Simulation summary

compound	theory	optical anisotropy Δn	refraction index	measured
scheelite WSrO4	r²SCANh, of the electrons alone, at long wavelengths	0.008	1.800	refractive index = 1.8719 (at 589 nm, along c)